Computed values

La3ReO8 (space group Cmcm), electrons | HSE06+SOC | thermopower S with 1e+18 carriers/cm³ at 900 K: -771 uV/K | thermopower S with 1e+19 carriers/cm³ at 900 K: -572 uV/K | thermopower S with 1e+20 carriers/cm³ at 900 K: -374 uV/K | thermopower S with 1e+21 carriers/cm³ at 900 K: -178 uV/K
ordered PtSe0.25S0.75 (space group P-4m2) | r²SCAN | average high-frequency dielectric constant ε_∞: 13.19
Ca3Ga2O6 (space group I4/mmm) | r²SCAN | ε(0): 33.2
hexagonal Na3P (space group P6_3/mmc), conduction electrons | r²SCAN+SOC | thermopower S with 1e+18 carriers/cm³ at 900 K: -392 uV/K | thermopower S with 1e+19 carriers/cm³ at 900 K: -211 uV/K | thermopower S with 1e+20 carriers/cm³ at 900 K: -79 uV/K
SrAg2GeSe2S2 (space group C2) | r²SCAN | maximum polar LO phonon wavenumber: 397 cm^-1
MoFeSi (space group F-43m) | r²SCAN | mean onsite force constant of the molybdenum atoms: 293 N/m | mean onsite force constant of the iron atoms: 291 N/m | mean onsite force constant of the silicon atoms: 195 N/m
Na3CrF6 (space group P2_1/c) | r²SCAN+U | calculated min. direct gap: 4.23 eV
Sr3AlAs3 (space group Cmce), at 300 K | r²SCAN+rVV10 | phonon frequency at which cumulative κ_lat reaches 50% of the total: 36 cm^-1 | phonon frequency at which cumulative κ_lat reaches 90% of the total: 101 cm^-1
RbScO2 (space group P6_3/mmc) | r²SCAN | highest phonon frequency ω_max: 602 cm^-1 | highest Γ-point LO phonon wavenumber: 602 cm^-1 | mean phonon frequency: 285 cm^-1 | Debye temp. (from avg. phonon frequency): 547 K | largest gap in the phonon spectrum: 0 cm^-1 | zero-point vibrational energy: 53.0 meV per atom
MgCd3Te4 (space group P-43m) | r²SCAN+SOC | Seebeck coefficient at zero doping and 900 K with 1/τ(E) ∝ DOS(E): -782 uV/K
Ag2CdSiSe3S (space group Cm), holes | r²SCAN+SOC (remark: The undoped crystal's own electrons and holes change the coefficient by 10 μV/K or more up to 10¹⁸ per cm³ at 900 K, and the second set's often at heavier doping and lower temperature too. Those values hang on the gap, and on giving electrons and holes the same relaxation time. r2SCAN usually makes a gap too narrow. HSE06 gives these bands a gap of 1.51 eV) | thermopower S with 1e+18 carriers/cm³ at 900 K: 551 uV/K | thermopower S with 1e+19 carriers/cm³ at 900 K: 514 uV/K | thermopower S with 1e+20 carriers/cm³ at 900 K: 322 uV/K | thermopower S with 1e+21 carriers/cm³ at 900 K: 149 uV/K
CuGaTeSe (space group Cc) | r²SCAN+rVV10 and r²SCAN | electron polaron coupling constant α: 0.099 | electron polaron binding energy: 2.7 meV | effective mass of the electron polaron: 0.080 mₑ | Fröhlich coupling constant α for holes: 0.201 | E_b (hole polaron): 5.6 meV | mean polar LO phonon energy: 28 meV
knorringite (Mg3Cr2Si3O12) | r²SCAN+U and HSE06 | ε(0): 13.6
Nb4Mo3Ru (space group Pmmm) | r²SCAN | resistivity ρ at 300 K: 8.7 μΩ·cm
Sr2Ca2P2O (space group I4/mmm), holes | HSE06+SOC | thermopower S with 1e+18 carriers/cm³ at 300 K: 555 uV/K | thermopower S with 1e+19 carriers/cm³ at 300 K: 360 uV/K | thermopower S with 1e+20 carriers/cm³ at 300 K: 184 uV/K | thermopower S with 1e+21 carriers/cm³ at 300 K: 53 uV/K
MgCdS2 (space group I41/amd), at 300 K | r²SCAN | lattice thermal conductivity κ_L in the a direction: 3.9 W/m-K | b-axis lattice thermal conductivity: 3.9 W/m-K | lattice thermal conductivity along the c axis: 3.1 W/m-K